At the DFT-r2SCAN level, InAlP2 (P-4m2) with C on 1.56% of the P sites (3.4×10²⁰ cm⁻³) (ordered alloy, periodic array of neutral dopants, at the undoped r2SCAN lattice, no spin-orbit coupling) (remark: the same calculation in HSE06 missed its lab check) shows an optical effective mass along c (undoped host with as many holes in rigid bands) of 0.715 m_e and an optical effective mass perpendicular to c (undoped host with as many holes in rigid bands) of 0.541 m_e.
According to r2SCAN+rVV10, the etch step (*Ge)2(*GeH)Ge(NH2) + H2O(g) → (*Ge)2Ge(NH2)(OH) + *GeH2 (H2O breaking the Ge-Ge dimer bond) on dimerized Ge(100)-(2×1) with one terminal Ge-H bond per dimer atom (computational cell spanning 1.28 nm² in the surface plane) (remark: this method missed its lab check on barriers) has an activation barrier (from the adsorbed state) of 1.27 eV, a transition-state energy (relative to the separated reactants) of 0.82 eV and a reverse barrier of 0.97 eV.
According to r2SCAN+rVV10//rev-vdW-DF2, the reaction Al(CH3CH(CH2)CH3)2(Cp)* → Al(CH3CH(CH2)CH3)(Cp)* + CH3CH(CH2)CH3* on Al-terminated D023-ZrAl3(110) (remark: the same calculation in rev-vdW-DF2 missed its lab check) has an activation barrier from the adsorbed reactant of 0.04 eV and an energy of the transition state relative to the gas-phase reactant of -1.30 eV.
At the DD-PBE0 on HSE06 geometries level, a B dopant on a Ga site next to a Mn dopant on a Ga site in GaN (charge +2, spin 1, about Cs symmetry, nucleus: Ga with 4 N at 1.92 to 2.00 Å, 3.16 Å from the atom with the most spin, mean of 2 alike) shows a quadrupole coupling eQVzz/h of ⁶⁹Ga of 27.8 MHz and a net spin on the atom (in its Voronoi cell) of 0.010 electrons.
At the r2SCAN+rVV10 level, Ruddlesden-Popper Sr4Ti3O10 with 2 Ca for Sr in 2 formula units (lowest arrangement found, stress-free, space group Pc) (remark: not checked against measurements; the Ruddlesden-Popper cell can't hold tilts that may lower it) shows a calculated band gap of 2.30 eV.
According to r2SCAN+rVV10//rev-vdW-DF2, the reaction CH3OH* → CH3* + OH* on Ru(0001) precovered with 1.3 cod per nm² (1.59 nm² cell, cod: 1,5-cyclooctadiene) (remark: the same calculation in rev-vdW-DF2 missed its lab check on clean surfaces' barriers) has an activation barrier from the adsorbed reactant of 1.56 eV, a reverse activation barrier from the separately adsorbed products of 2.38 eV and an energy of the transition state relative to the gas-phase reactant of 0.81 eV.
At the BEEF-vdW on rescaled rev-vdW-DF2 geometries level, Sc-doped W(100) (one substitutional Sc in the topmost layer) (remark: the same calculation in rev-vdW-DF2 missed its lab check on pure metals) shows a substitution energy (Sc taken from solid Sc, W returned to solid W) of -2.02 eV and a segregation energy (from the like site 4.6 Å deep, negative if this site is favored) of -2.69 eV.
At the PBEsol ΔSCF on r2SCAN+rVV10 geometries level, an N atom (bonded to O and Si of the surface) of adsorbed atomic N on a-SiO2 (4.1 Si-CH3/nm²) (coverage = 0.69/nm2) (remark: not checked against measurements; one small patch, and a learned potential made the glass; at best metastable, as a reacted form is lower; a bond of the surface opens; less sure, as electrons probably drifted into a level that the hole pulls down; about the mean of a spin-split line) shows a core-level N 1s binding-energy shift (relative to N bonded to 3 H in gaseous NH3) of -1.18 eV.
According to r2SCAN molecular dynamics, one impact of a neutral 25 eV Br atom on Si(100)-(2×1), with one Br on each dimer atom (incident along the normal, on a line that passes 0.93 Å from Br 2.1 Å above the top and 0.70 Å from Si at the top, slab at 0 K, depths below the host's highest atom, negative above it) (remark: one trajectory, not a mean) has a kinetic energy of the slab (at 577.8 fs) of 7.55 eV and a kinetic energy of the slab (at 661.8 fs) of 6.99 eV.
At the LAK on r2SCAN geometries level, an In atom (bonded to 7 O; to 6 O without the defect; 3.96 Å from the defect) at an O vacancy holding two H (charge 0; as two H on metals; the missing O was bonded to 2 Ga and 1 Zn; nearest metals Ga at 1.7 Å, Zn at 2.6 Å, Ga at 2.6 Å, Ga at 3.1 Å and Ga at 3.1 Å) in In-Ga-Zn oxide (amorphous, 1:2:1 metal atomic ratio) (remark: such values missed their lab check, which had only other elements; a learned potential made the glass; includes a lasting rearrangement of the glass) shows a quadrupole coupling C_Q of ¹¹⁵In of -156 MHz.
At the binary-encounter-Bethe (BEB) theory on Hartree-Fock orbitals with an ωB97M-V threshold level, gaseous RuCp2 (name: bis(cyclopentadienyl)ruthenium) (remark: not checked against measurements) shows a total electron-impact ionization cross section at 8 eV of 0.234 Å², a total electron-impact ionization cross section at 10 eV of 1.42 Å² and a total electron-impact ionization cross section at 12 eV of 3.32 Å².
According to HSE06 on r2SCAN geometries, a Zn atom (bonded to 4 O; 3.46 Å from the defect) at an O vacancy (charge 0; the missing O was bonded to 2 In and 2 Zn; nearest metals In at 1.5 Å, Zn at 2.0 Å, In at 2.5 Å, Zn at 2.5 Å and Zn at 3.3 Å) in amorphous InZnO_x (In/Zn = 1/5) (remark: such values missed their lab check; a learned potential made the glass; includes a lasting rearrangement of the glass) has a quadrupole coupling C_Q of ⁶⁷Zn of 21.7 MHz.
At the rev-vdW-DF2 level, the band of the symmetric N-H stretch of NH2 bonded to Hf (2 modes per cell) at the reacting site after the step N-H* + N-Hf(NH2)3* → (N)2Hf(NH2)2* + NH3 (earlier: HfCl4 binds at N-H and loses Cl as HCl, then NH3 replaces the grafted group's Cl with NH2, releasing HCl (three times)) on AlN(10-10), with one NH2 on each top Al and one H on each top N (0.9 nm² cell) (remark: not checked against measurements; the product may have lower forms) shows an infrared intensity (per cell, field normal to the surface) of 0.0 km/mol.
According to r2SCAN with semicore states, an O atom (bonded to 3 Ga at 1.81 to 1.99 Å) in amorphous InGaO_x (In/Ga = 1/5) (defect-free quenched configuration #4) (remark: such values missed their lab check; a learned potential made the glass; the sign means little, as η is near 1) has a quadrupole coupling C_Q of ¹⁷O of 5.50 MHz.
According to DFT-r2SCAN, a Zn dopant on an Al site in sapphire (Al2O3) (μ_tot(q = 0) = 1 μB, μ_tot(q = -1) = 0 μB) has a mass-weighted displacement ΔQ between the charge states (0/-1) of 1.12 amu^½ Å and a largest displacement of an atom between the charge states (0/-1) of 0.10 Å.
According to PBE0-D3(BJ)/SMD//B3LYP-D4, the splitting of SiH(OH)2-GeH3 (model cluster for SiGe) at its Si–Ge bond by the OH⁻ anion together with the N(CH3)4⁺ cation in aqueous medium (with 3 extra water molecules treated explicitly, 1 mol L⁻¹ preassembled etchant, via an associative pathway) (remark: this method missed its lab check; ωB97M-V's barriers for Ge and SiGe are far above those from measured etch rates) has a Gibbs energy barrier at 25 °C (largest rise from the reactants or any minimum reached first) of 48.9 kJ/mol and a log10 of the Eyring rate per bond in s⁻¹ (25 °C, 1 mol/L of preassociated etchant) of 4.2.
At the r2SCAN with HSE06 band edges level, an interstitial Ta atom in wurtzite BeO (remark: a lower state may be missing; not converged with the cell's size; spin-orbit coupling matters here, and is left out; less sure for a partly filled d or f shell; a charge may not be stable; an unsure finite-size correction; the host's gap may be too narrow) shows a transition level above valence band (-3/-5) of 9.31 eV and a transition level below conduction band (-3/-5) of 0.26 eV.
According to optB88-vdW//rev-vdW-DF2, CH3C(C)NCCH2* dissociating to CH3CC* + CH2CN* on Al/Cu-terminated η2 CuAl(001) in the b < c < a axis convention (remark: the same calculation in rev-vdW-DF2 missed its lab check) has an activation barrier from the adsorbed reactant of 1.31 eV.
At the HISS level, near-interfacial O_i defect in an a-HfO2/a-Al2O3 stack (0.9 Å into the amorphous HfO2 from interface 1, bonded to 1 Hf + 1 O at charge +2, bonded to 2 Al + 1 Hf at charge -2) (remark: one site in one model; includes a wider rearrangement of the stack; not converged with the cell's size; its depth differs with its charge; the same calculation in HSE06 missed its lab check) shows a transition level above valence band of amorphous HfO2 (0/-2) of 2.13 eV.
According to LAK on r2SCAN geometries, an O atom (neighbours Ga at 1.86 Å (which has 4 O), Zn at 1.99 Å (3 O), Zn at 2.13 Å (4 O), In at 2.20 Å (5 O); 2.46 Å from the defect) at an O vacancy holding one H (charge 0; as H on metal; the missing O was bonded to 2 In and 2 Zn; nearest metals Zn at 2.0 Å, In at 2.1 Å, In at 2.1 Å, Zn at 3.2 Å and Zn at 3.5 Å) in In-Ga-Zn oxide (amorphous, 5:1:3 metal atomic ratio) (remark: a learned potential made the glass; it may ionize in a larger cell; this form is never the stable one in HSE06) has a net s spin on the atom (in its PAW sphere) of 0.005 electrons and a net p spin on the atom (in its PAW sphere) of 0.043 electrons.
According to r2SCAN+rVV10, Ru substituting for Co at the Si-terminated CoSi2(111)/bilayer graphene coincidence interface (one solute in every 1.10 nm², 3:7 surface cells coincident, 10.9° twist, graphene lattice strained by 0.1% and 0.1%) (remark: the same calculation in r2SCAN missed its lab check; an idealized interface, with no sites tried inside the graphene) has a Rice-Wang change in the work of separation per solute atom (negative if embrittling) (solute on the CoSi2 fracture surface) of 0.00 eV and a change in the work of separation per area (solute on the CoSi2 fracture surface) of 0.00 J/m².
At the HSE06 ΔSCF on r2SCAN geometries level, an O atom (neighbours Ga at 1.90 Å (which has 4 O), In at 2.11 Å (5 O), In at 2.21 Å (6 O), Zn at 2.25 Å (5 O); 3.72 Å from the defect) at an O vacancy (charge 0; the missing O was bonded to 2 In, 1 Ga and 1 Zn; nearest metals Ga at 2.2 Å, Zn at 2.2 Å, In at 2.3 Å, In at 2.6 Å and In at 3.0 Å) in In-Ga-Zn oxide (amorphous, 2:1:1 metal atomic ratio) (remark: not checked against measurements; a learned potential made the glass; includes a lasting rearrangement of the glass) shows a core-level O 1s binding-energy shift (relative to its element's mean in the defect-free film) of 0.71 eV.
According to optB88-vdW//rev-vdW-DF2, Ni(CO)4 adsorbed on the Si-terminated NiSi2(111) surface pre-covered by 5.2 H nm⁻² (1.15 nm² of surface per periodic cell) (remark: the same calculation in rev-vdW-DF2 missed its lab check on clean surfaces; an adsorbed state may be short-lived) has an adsorption energy (negative if bound) of -0.50 eV and a change in adsorption energy from the clean surface (positive if weaker) of 0.00 eV.
According to r2SCAN+rVV10 on rescaled r2SCAN geometries, an interstitial Cl atom in B2Ti (space group P6/mmm) (ground-state configuration, Cl adjacent to 1 B and 3 Ti, Cl2 gas as the Cl reservoir) (remark: not checked against measurements) has a solution energy (without zero-point energy) of 11.88 eV and a solution energy (with zero-point energy from r2SCAN) of 11.96 eV.
At the DFT-r2SCAN level, H interstitial close to the Si(111)/SiO2 interface (on the a-SiO2 side, 3.4 Å from interface 1, bonds: 1 O at charge +1, 1 Si at charge -1) (remark: one site in one model; one charge is only metastable; its rebonding leaves an atom further out short of a bond; the H stays a proton, with its electrons on the stack's own atoms; the same calculation in HSE06 missed its lab check) shows a transition level above valence band of Si (+1/0) of 1.33 eV.
At the HSE06 on r2SCAN geometries level, a Zn atom (bonded to 3 O and 1 H; to 4 O without the defect; 1.90 Å from the defect) at an O vacancy with one H 4.1 Å away (charge -1; as H on metal; the missing O was bonded to 2 Ga and 1 Zn; the metals nearest to the vacant site are Zn at 1.3 Å, Ga at 1.4 Å, Ga at 2.5 Å, Ga at 3.3 Å and Ga at 3.7 Å) in amorphous GaZnO_x (Ga/Zn = 2/1) (remark: such values missed their lab check; a learned potential made the glass; metals trap two of the electrons; includes a lasting rearrangement of the glass) shows a quadrupole coupling C_Q of ⁶⁷Zn of 37.5 MHz.
At the harmonic transition-state theory on optB88-vdW//rev-vdW-DF2 level, the H2O* + F* → HF* + OH* reaction on the θ phase of CuAl2, (101) surface, Al/Cu-terminated (remark: the same calculation in rev-vdW-DF2 missed its lab check on barriers; a lower minimum lies just before the saddle) shows a log10 of the forward rate constant in s⁻¹ (200 °C, per site at unit coverages) of 6.5, a log10 of the forward rate constant in s⁻¹ (300 °C, per site at unit coverages) of 7.8 and a log10 of the forward rate constant in s⁻¹ (400 °C, per site at unit coverages) of 8.7.
At the DFT-HSE06 level, a Ga dopant on an In site next to a Mo dopant on an In site in bixbyite In2O3 (charge +2, spin 1/2, on the In site with 6 O at a mean 2.19 Å and the In site with 6 O at a mean 2.19 Å, about C1 symmetry, nucleus: In with 6 O at 2.15 to 2.35 Å, 3.36 Å from the atom with the most spin) (remark: the isotropic part lacks core polarization) shows a principal ¹¹⁵In hyperfine value (smallest in size) of 64.9 MHz, a principal ¹¹⁵In hyperfine value (middle in size) of 65.1 MHz and a principal ¹¹⁵In hyperfine value (largest in size) of 67.6 MHz.
According to DFT-HSE06, a Ga dopant on a Zr site next to a Ga dopant on a Zr site in baddeleyite (O2Zr) (charge -1, spin 1/2, about C1 symmetry, nucleus: O with 2 Zr at 2.02 to 2.04 Å and 1 Ga at 2.07 Å, 2.56 Å from the atom with the most spin) (remark: this charge is never the stable one) has an isotropic ¹⁷O hyperfine coupling a of -8.07 MHz, an axial ¹⁷O hyperfine coupling b (A∥ = a + 2b) of -7.93 MHz, a quadrupole coupling eQVzz/h of ¹⁷O of -0.88 MHz, a field-gradient asymmetry η of 0.22, a net spin on the atom (in its Voronoi cell) of 0.043 electrons and a net s spin on the atom (in its PAW sphere) of 0.001 electrons.
At the DD-RSH-CAM level, a Sr dopant on an In site in Al7InN8 (space group Cm) (chemically ordered alloy) shows a distance from the Sr atom to its nearest neighbour, N (charge +2) of 2.25 Å, a displacement of the Sr atom from the lattice site (charge +2) of 0.15 Å, a distance from the Sr atom to its nearest neighbour, N (charge +1) of 2.27 Å, a displacement of the Sr atom from the lattice site (charge +1) of 0.19 Å, a distance from the Sr atom to its nearest neighbour, N (charge 0) of 2.26 Å and a displacement of the Sr atom from the lattice site (charge 0) of 0.16 Å.
At the DFT-HSE06 level, C_O with an additional F near the a-SiO2/a-InGaZnO4 interface, model 2 (6.6 angstroms inside the InGaZnO4 (amorphous) from interface 1) (remark: one site in one model; includes a wider rearrangement of the stack; an unsure charge correction; not checked against measurements) shows a binding energy (positive if bound) relative to a free F atom (Fermi level at the VBM of amorphous InGaZnO4) of 1.20 eV and a binding energy (positive if bound) relative to a free F atom (Fermi level at mid-gap of amorphous InGaZnO4) of 2.51 eV.
According to DFT-r2SCAN, V_In at the P core of the perfect 60° dislocation in InP (space group F-43m) (Burgers vector 1/2⟨110⟩, line along ⟨110⟩, glide plane (111), core structure: glide set, with a 5/7 ring and a single period, one defect per 16.7 Å of line) (remark: not checked against measurements; includes the potential of a charged line, which depends on the cell; a neighbour fills the vacancy at the core or in the bulk) has a transition level above the bulk valence band (+1/-1, at the core) of 0.72 eV.